Computed values

The (110) surface of LiAlO2 (space group I41/amd) (6.9 Å film) was studied in DFT (r2SCAN), where its calculated energy gap equals 4.05 eV.
A (101)-oriented film of Hf₃Si₂ (about 8 Å thick, with Ta for the outermost Hf) was studied in hybrid DFT (HSE06), where its N(E) within ~0.2 eV of EF equals 0.457 states/eV per atom.
Within DFT (PBEsol), an aluminum substitutional on gallium (AlGa) in Mo₂Ga₂C (space group P6₃/mmc) (1 in 16) is found to have a N(E) within ~0.4 eV of EF of 0.412 states/eV per atom.
Neutral interstitial copper (Cuᵢ) in K₂Y₄Cu₄Se₉ (space group C2/m) (38-atom cell, from the pure elements) was studied in hybrid DFT (HSE06) (remark: doubtful: it includes the strain energy of another functional's geometry), where its defect formation energy equals 1.65 eV.
A (101̄0) slab of CoAg₂Cu₃ (space group P3̄m1) (9.2 Å film) was studied in DFT (r2SCAN), where its ⟨dNN⟩ equals 2.514 angstrom, its film thickness t from the outermost nuclear positions equals 8.802 angstrom and its shortest interatomic contact equals 2.357 angstrom.
LaCuRuGe₂ (space group F222) was studied in DFT (r2SCAN), where its unit cell dimension a equals 5.906 angstrom, its lattice parameter b equals 5.909 angstrom, its c-axis length equals 10.64 angstrom, its mass density equals 8.028 g cm⁻³, its ⟨dNN⟩ equals 2.614 angstrom and its average distance d_avg from Cu to the 4 nearest atoms equals 2.453 angstrom.
Within MACE-MPA-0 (machine-learned potential), a neutral missing titanium atom (VTi) in HfTiNi₂Cu₂Ga₂ (space group P4̄m2) (32-atom cell, from the pure elements) is found to have a defect formation energy of 0.07 eV.
Within TM, a neutral missing hafnium atom (VHf) (site 1 of 4) in Hf₆Zr₂CN₇ (space group Pmmm) (32-atom cell) is found to have a N(E) within ~0.4 eV of EF of 0.250 states/eV per atom.
A neutral Ni vacancy (site 1 of 3) in Fe3Co4Ni5 (space group P2/m) (24-atom cell) was studied in BEEF-vdW, where its N(E) within ~0.4 eV of EF equals 0.858 states/eV per atom, its DOS spin polarization near EF equals -55.90 %, its net μ_spin per cell equals 34.59 Bohr magnetons and its maximum local spin moment equals 2.768 Bohr magnetons.
Within hybrid DFT (HSE06), an oxygen substitutional on nitrogen (ON) (site 1 of 3) in InAl₅N₃P₃ (space group P3m1) (1 in 12) (remark: doubtful: it includes the strain energy of another functional's geometry) is found to have a substitution energy of -1.56 eV.
A (101) slab of AgAl₈ (space group I4/mmm) (10.9 Å film) was studied in TM, where its N(E) within ~0.2 eV of EF equals 0.458 states/eV per atom.
Within HISS, a (112̄0) slab of ordered In₀.₅Al₀.₅Se (space group R3m) (5.6 Å film) is found to have a calculated smallest valence-to-conduction band gap at the same k-point of 1.680 eV.
Bi substituting for Te (site 2 of 5) in Hg7Se2Te5 (space group Cm) (6.67% Bi) was studied in DFT (r2SCAN), where its unit cell dimension a equals 15.19 angstrom, its lattice parameter b equals 4.556 angstrom, its c-axis length equals 13.74 angstrom, its average distance from the impurity site to the 4 nearest atoms equals 2.819 angstrom and its volumetric strain based on volume per atom equals 0.222 %.
A neutral Ga-on-S antisite in Ga2SeS (space group R3m) (28-atom cell) was studied in r2SCAN+D3(BJ), where its net μ_spin per cell equals 0.999 Bohr magnetons and its maximum local spin moment equals 0.158 Bohr magnetons.
A cobalt substitutional on iridium (CoIr) in LaTa₂Ir₂ (space group I4/mmm) (1 in 10) was studied in GAM, where its N(E) within ~0.4 eV of EF equals 0.722 states/eV per atom.
An yttrium substitutional on palladium (YPd) (site 1 of 3) in palladium monoselenide (space group P4₂/m) (1 in 16) was studied in DFT (r2SCAN), where its unit cell dimension a equals 6.841 angstrom, its c-axis length equals 6.998 angstrom, its average distance from the impurity site to the 4 nearest atoms equals 2.785 angstrom and its volumetric strain based on volume per atom equals 2.083 %.